HfO₂/SiO₂ gate stack on Si(110), O atom (bonded to 2 Hf at 1.89 to 2.06 Å with an angle of 132°; 3.4 Å from the defect's centre; 3.2 Å into the amorphous HfO2 from the SiO2/HfO2 interface nearest the channel's lower face) at interstitial H (charge -1; 3.7 Å into the amorphous HfO2 from the SiO2/HfO2 interface nearest the channel's lower face) in a stack by r2SCAN ΔSCF on HSE06 geometries (remark: atoms' shifts narrowly missed their lab check; one small model of the interface; includes a wider rearrangement of the stack) -> XPS binding-energy shift of O 1s from the same atom's defect-free value -0.07 eV
amorphous ternary oxide containing indium and gallium in a mole ratio of 1 to 5, O atom (neighbours Ga at 1.89 Å (which has 4 O), Ga at 1.90 Å (4 O), Ga at 2.02 Å (4 O); 1.98 Å from the defect) at an O vacancy (charge 0; the missing O was bonded to 3 Ga; nearest metals Ga at 1.5 Å, Ga at 1.7 Å, Ga at 1.9 Å, Ga at 3.6 Å and Ga at 3.6 Å) by HSE06 ΔSCF on r2SCAN geometries (remark: not checked against measurements; a learned potential made the glass) -> O 1s core-level binding energy shift relative to the O average in the defect-free film -0.18 eV